B3LYP-D4/C-PCM predicts that the first transition state in the aqueous oxidation of the Si-As bond of SiF3-AsH2 (a cluster model of arsenic-doped silicon) by peracetic acid (3 further explicit waters, etchant at 1 mol/L, multistep oxidation; at this point: Si-O forms and H transfer) has a Si-As distance (bond to the leaving group) of 2.355 Å, a magnitude of the imaginary frequency of 244 cm-1, a Si-O distance (forming bond) of 2.088 Å and an angle between the forming bond and the bond to the leaving group of 87 degrees.
B3LYP-D4/C-PCM predicts that the fourth transition state in the aqueous cleavage of the Si-As bond of SiF3-AsH2 (a cluster model of arsenic-doped silicon) by OH⁻ (3 further explicit waters, etchant at 1 mol/L, associative path; at this point: H transfer) has a Si-As distance (bond to the leaving group) of 4.466 Å and a magnitude of the imaginary frequency of 434 cm-1.